Simulation summary

HSE run on galena (PbS), (001)-oriented surface, 5.9 Å thin film finished: ionization energy = 4.64 eV; vs observed: PbS (Fm-3m): ionisation energy = 5 eV (photoemission threshold)
GGA-PBE run on Mg2OS (110) surface (P4/mmm, No. 123), 14.6 Å thin film finished: ionization energy = 5.75 eV
GGA-PBE run on stishovite (O2Si), (110)-oriented surface, 9.0 Å thin film finished: ionization energy = 7.73 eV; vs observed: O2Si (amorphous): ionisation energy = 9.4 eV
LDA run on ordered Sn0.5Ge0.5 (11-20) surface (P3m1, No. 156), H-terminated 8.6 Å slab finished: ionization energy = 4.60 eV
GGA-PBE run on ordered Ge0.25Si0.75C (010) surface (Cm, No. 8), 5.7 Å thin film finished: ionization energy = 4.87 eV
GGA-PBEsol run on BeZnO2 (I-42d), (110) surface, 7.6 Å film finished: ionization energy = 6.33 eV
GGA-PBE run on scandium nitride ScN, (001)-oriented film, about 14 Å thick, with indium in place of the outermost scandium finished: ionization energy = 4.00 eV
GGA-PBE run on SnO2, (001) film, about 8 Å thick, with Si for the outermost Sn finished: ionization energy = 7.72 eV
WC run on lonsdaleite (C) (P63/mmc), (10-11) surface, 4.8 Å film, hydrogen-capped finished: ionization energy = 3.94 eV
PBEsol+SOC run on rubidium sulfide Rb2S, (111)-oriented film, film thickness ~9 Å finished: ionization energy = 2.93 eV
r2SCAN+D3(BJ) run on ordered Sb2Se0.5Te2.5 (C2/m, No. 12), ultrathin sheet, 1 layer thick finished: ionization energy = 5.01 eV
HSE06@PBE run on GeSi4 (C2/m), (100) surface, 16.9 Å film, hydrogen-capped finished: ionization energy = 5.00 eV
HSE06@PBE run on AlBN2 (Cm), (010) surface, 6.8 Å film finished: ionization energy = 5.45 eV
HSEsol run on tin silicide SnSi2 (I4_1/amd, No. 141), (100)-oriented surface, H-terminated 4.1 Å slab finished: ionization energy = 5.17 eV
GGA-PBEsol run on tetragonal HfO2 (100) surface, 3.6 Å thin film finished: ionization energy = 6.10 eV
GGA-PBEsol run on Zn2GeO4 (I-42d), (110) surface, 5.0 Å film finished: ionization energy = 7.92 eV
HSE06@PBE run on lithium hafnium oxide Li2HfO3 (C2/m, No. 12), (100)-oriented surface, 14.0 Å thin film finished: ionization energy = 7.16 eV
GGA-PBEsol run on ordered Sn0.25Si0.75 (11-20) surface (R3m, No. 160), H-terminated 4.0 Å slab finished: ionization energy = 5.03 eV
PBE+D3(BJ) run on CsGaS2-mC16 (C2/c), (100) surface, 10.7 Å film finished: ionization energy = 4.98 eV
GGA-PBE run on potassium scandium bromide KScBr4 (Cmmm, No. 65), (010)-oriented surface, 5.3 Å thin film finished: ionization energy = 6.55 eV
HSE06@PBE run on BrGe2P, I dopant on a Br site in a sheet, 1 of 8 replaced (remark: doubtful) finished: ionization energy = 5.44 eV
GGA-PBEsol run on Mo3WS8, sheet finished: ionization energy = 5.92 eV
r2SCAN+rVV10 run on Pb3S2Se (010) surface (Immm, No. 71), 12.0 Å thin film finished: ionization energy = 4.62 eV
LDA run on 2H-S2Sn (P-3m1, No. 164), ultrathin sheet, 1 layer thick finished: ionization energy = 6.85 eV; vs observed: S2Sn (P-3m1): ionisation energy = 6.54 eV